When CrRu5Si4 (P4/mmm) is calculated with HSE06 (remark: not the ground state), the volume is 12.4 A^3/atom.